First-principles data

| Formula | Space group | System | Functional | Remark | Result |
|---|---|---|---|---|---|
| Hf4RhAu intermetallic | #123 | neutral Hf_{Rh} center, 24-atom cell, chemical potentials of the pure elements | HSE06 | doubtful: it includes the strain energy of another functional's geometry | E_f 4.57 eV |
| Co2Ni7 | - | (11-20) film, about 8 Å thick ({211} on the underlying cubic axes), with Al for the outermost Ni | PBEsol | - | mean nearest-neighbour distance 2.393 Å; vertical distance between the top and bottom atoms 7.709 Å; first-neighbor distance from a substitutional site to the film's host atoms 2.410 Å |
| Na2H6PtO6 | #147 | two-dimensional crystal, number of layers: 2 | LDA | - | electron affinity 2.03 eV |
| cadmium zinc selenide CdZn2Se3 | #156 | (11-20) surface plane, slab thickness = 6.1 Å | PBEsol | - | VBM depth below vacuum 5.66 eV |
| hafnium vanadium germanide HfVGe | #129 | (100) surface plane, slab thickness = 11.0 Å | r2SCAN | - | calculated band-gap energy 0.00 eV |
| Ti10Ge3Si3 | Amm2 | Ga substituting for Si (site 2 of 2), 1 in 6 | HSE06 | doubtful: it includes the strain energy of another functional's geometry | substitution energy 0.92 eV |
| MoNi3 | Pm-3n | neutral Mo-on-Ni antisite, 32-atom cell, Ni-rich | TM | doubtful: it includes the strain energy of another functional's geometry | E_f 1.60 eV |
| Ga4P2AsSb | #6 | neutral Ga_{P} center (site 1 of 2), 32-atom cell, chemical potentials of the pure elements | r2SCAN | - | E_f 1.87 eV |